First-principles data

## Hf6C5 (space group #12)
r2SCAN+rVV10 results
imaginary part of the interband dielectric function averaged over 800–2500 nm: 16.0
volume-normalized absorption cross-section of a small spherical particle in water, averaged over λ = 700–1350 nm: 7.2 μm² per μm³
volume-normalized absorption cross-section of a small spherical particle in water, averaged over λ = 400–700 nm: 14.3 μm² per μm³